First-principles data

[PBEsol] CdSnTe3 (R3m): calculated VBM–CBM gap = 0.0 eV
[r2SCAN] Mn5Pt3Ni4 (Pm) (remark: not the ground state): D(E) averaged from about 0.4 eV below to about 0.4 eV above EF = 0.661 states/eV per atom, spin polarization near the Fermi level = -28.57 %, maximum site-projected spin moment = 3.769 μ_B